Calculated properties

## MgIn₂VO₆ [#146], neutral vanadium vacancy (Vac_V), periodic cell with 40 atoms
PBEsol results
DOS within ~0.4 eV of EF: 0.345 states/eV per atom
spin polarization around the Fermi energy: -25.89 %
total magnetic moment per cell: 0.997 Bohr magnetons
max. atomic spin moment ms: 0.171 Bohr magnetons

## Sc₂TiB₆ [#162], substitutional Lu impurity at the Sc site (LuSc), 1-in-12 replacement
MS0 results
DOS within ~0.4 eV of EF: 0.251 states/eV per atom

## Mn₄ZnN₃ [#194], substitutional O impurity at the N site (ON) (site 1 of 2), 5.56% O doping
r2SCAN results
DOS within ~0.4 eV of EF: 0.480 states/eV per atom
spin polarization around the Fermi energy: 13.90 %
total magnetic moment per cell: 87.26 Bohr magnetons
max. atomic spin moment ms: 3.575 Bohr magnetons

## Cu₃Sn [#139]
r2SCAN results
DOS within ~0.4 eV of EF: 0.270 states/eV per atom

## Y3IrNi2Al3 [P-62m]
PBEsol results
DOS within ~0.4 eV of EF: 0.761 states/eV per atom

## NbTi₅C₆ [#10]
HISS results
DOS within ~0.4 eV of EF: 0.132 states/eV per atom

## YPtAs [P63/mmc], Ca substituting for Y (site 2 of 2), 6.25% Ca
r2SCAN+rVV10 results
DOS within ~0.4 eV of EF: 0.231 states/eV per atom

## SnSi₅C₄Ge₂ [#25], substitutional B impurity at the C site (BC) (site 1 of 4), 1-in-16 replacement
GFN1-xTB (tight binding) results
DOS within ~0.4 eV of EF: 0.092 states/eV per atom

## Hf₅Sn₃ [#193], substitutional Nb impurity at the Hf site (NbHf) (8-fold site), 1-in-20 replacement
OFR2 results
DOS within ~0.4 eV of EF: 0.602 states/eV per atom

## δ′-NbN [#194], substitutional In impurity at the Nb site (InNb), 1-in-18 replacement
mBEEF results
DOS within ~0.4 eV of EF: 0.262 states/eV per atom

## TiNbV [P4/nmm], neutral O interstitial, 24-atom cell
r2SCAN results
DOS within ~0.4 eV of EF: 1.254 states/eV per atom

## YB [#166], substitutional Ga impurity at the B site (GaB), 1-in-14 replacement
HSE06 results
DOS within ~0.4 eV of EF: 0.572 states/eV per atom